{"formula": "Pt₃Ni(11-20) surface", "sg": "R-3m", "case": "4.1-Å-thick slab", "xc": "r²SCAN", "computed band gap [eV]": 0.0}
{"formula": "Sr2NiCu3Si2", "sg": "P3m1", "xc": "PBEsol", "volume [Å³/atom]": 19}
{"formula": "AuSb(11-20) surface", "sg": "R-3m", "case": "8.2-Å-thick slab", "xc": "SevenNet-0 (machine-learned potential)", "surface energy [J/m2]": 0.2}
{"formula": "Sr₂CaZn₃Sn₄", "sg": "P-4m2", "case": "neutral missing Sr atom (v_Sr), 30 atoms per supercell", "xc": "HSE06", "density of states within about 0.4 eV of the Fermi level [states/eV per atom]": 0.288}
{"formula": "CsKZnSn", "sg": "Ama2", "case": "neutral missing Cs atom (v_Cs), 32 atoms per supercell", "xc": "r²SCAN", "mean outward shift of the defect site's first shell of neighbours [Å]": -0.305, "largest shift of a host atom [Å]": 2.843}
{"formula": "Y₄TaN₅(110) surface", "sg": "I4", "case": "21.1-Å-thick slab", "xc": "HSEsol", "computed band gap [eV]": 0.0}
{"formula": "Sc₄ZrTaCo₆", "sg": "I4/mmm", "xc": "r2SCAN+rVV10", "density of states within about 0.4 eV of the Fermi level [states/eV per atom]": 0.405, "spin polarisation near the Fermi level [%]": 53.45, "largest spin moment on one atom [μB]": 1.229}
{"formula": "CdPt₂Ga", "sg": "Fmmm", "xc": "r²SCAN", "volume [Å³/atom]": 16}
{"formula": "MnFe₂Ni₃", "sg": "Amm2", "xc": "PBEsol", "longitudinal speed of sound in a polycrystal [km/s]": 5.147, "transverse speed of sound in a polycrystal [km/s]": 2.912, "elastic Debye temperature [K]": 435.5}
{"formula": "Pd3Te2Se2", "sg": "Cm", "xc": "rev-vdW-DF2", "remark": "doubtful: it includes the strain energy of another functional's geometry", "energy of mixing from Pd3Te4 and Pd3Se4 in the C2/m structure [meV/atom]": 5.305}
{"formula": "Nb2FeGa3", "sg": "P63/mmc", "case": "Mn substituting for Fe, 1 in 6", "xc": "PBEsol", "remark": "doubtful", "lattice constant a [Å]": 5.023, "lattice constant c [Å]": 7.903, "mean distance from the doped site to its 6 nearest neighbours [Å]": 2.482, "change in volume per atom [%]": 0.502}
{"formula": "TaNbCAs", "sg": "P6₃mc", "xc": "r²SCAN", "lattice constant a [Å]": 3.341, "lattice constant c [Å]": 11.83}